Computed values

| crystal | space group | system | method | d_min(Nb–As), q = +2 [Å] | magnitude of the Nb displacement from its lattice site for defect charge +2 [Å] | d_min(Nb–As), q = +1 [Å] | magnitude of the Nb displacement from its lattice site for defect charge +1 [Å] | d_min(Nb–As), q = 0 [Å] | magnitude of the Nb displacement from its lattice site for defect charge 0 [Å] |
|---|---|---|---|---|---|---|---|---|---|
| ordered In0.25Al0.75As | #215 | Nb_Al, alloy with an ordered atomic arrangement | HSE06 | 2.47 | 0.03 | 2.52 | 0.01 | 2.55 | 0.01 |